Computed values

Task: estimate the HSE06 result for ZrRuCoSi2 (space group I-4m2).
Answer: theoretical bandgap 0.0 eV

Task: estimate the PBEsol result for CaZn<sub>4</sub> (space group I4/mmm, No. 139) (constrained to the CaAl<sub>4</sub> lattice).
Answer: theoretical bandgap 0.0 eV

Task: estimate the LDA result for Au<sub>2</sub>InSbSn<sub>2</sub> (space group P-4m2, No. 115).
Answer: theoretical bandgap 0.0 eV

Q: What does r²SCAN give for Ca<sub>2</sub>Ta<sub>2</sub>O<sub>7</sub> (calcium pyrotantalate) (space group Fd-3m, No. 227) (ε = -4.5% along [111], all other strain components zero)?
A: The theoretical bandgap is 2.7 eV.

Q: What does HSE06 give for tetragonal monostrontium ruthenate (space group I4/mcm, No. 140) (ε = +2% along [001], all other strain components zero)?
A: The theoretical bandgap is 0.0 eV.
As measured, unstrained SrRuO3 (phase not stated) has a band gap of 0 eV (metallic, no gap).

Task: estimate the HLE16 result for GaI<sub>4</sub>Na<sub>3</sub> (space group I4/mmm, No. 139).
Answer: theoretical bandgap 3.1 eV

Task: estimate the PBEsol+D3(BJ) result for InSn (space group P-6m2, No. 187).
Answer: theoretical bandgap 0.0 eV
In the lab, InSn (phase not stated) shows a band gap of 0 eV (a metal, no gap).

Task: estimate the optB86b-vdW result for Y2Cu2In (space group Immm).
Answer: theoretical bandgap 0.0 eV

Task: estimate the rev-vdW-DF2 result for Mg<sub>2</sub>STe<sub>4</sub>Zn<sub>3</sub> (space group R3m, No. 160).
Answer: theoretical bandgap 1.1 eV

Task: estimate the QSGW result for CaF<sub>6</sub>Sn (space group P312, No. 149).
Answer: theoretical bandgap 12.0 eV

Q: What does r²SCAN give for MoSi<sub>6</sub>Ti<sub>2</sub> (space group C222, No. 21) (constrained to the W<sub>2</sub>MoSi<sub>6</sub> lattice)?
A: The theoretical bandgap is 0.0 eV.

Task: estimate the TPSS result for AsCl<sub>5</sub>Cs<sub>2</sub> (space group I4mm, No. 107) (constrained to the Fr<sub>2</sub>AsCl<sub>5</sub> lattice).
Answer: theoretical bandgap 3.4 eV

Task: estimate the r2SCAN+SOC result for AlAu (space group P4/nmm, No. 129).
Answer: theoretical bandgap 0.0 eV
In experiments on AlAu (phase not stated), the band gap is 0 eV (metallic, no gap).

Task: estimate the HSE12+SOC result for BrCs<sub>3</sub>F<sub>2</sub> (space group P-3m1, No. 164) ((10-10)-plane biaxial strain: -4.5%, cell clamped out of plane).
Answer: theoretical bandgap 6.0 eV

Q: What does HISS give for Mo<sub>3</sub>Nb<sub>5</sub> (space group P4/mmm, No. 123) (under biaxial strain of +2% in the (100) plane)?
A: The theoretical bandgap is 0.0 eV.

Task: estimate the r2SCAN+SOC result for BaPt<sub>3</sub> (space group R-3m, No. 166).
Answer: theoretical bandgap 0.0 eV